DFT results

crystal	case	theory	Al-Br distance (bond that the reaction forms) [Å]	Al-Br Mayer bond order (bond that the reaction forms)
the product complex of the gas-phase ligand exchange WHBr4 + AlH3 → WH2Br3 + AlH2Br	doublet	ωB97X-V	2.27	1.15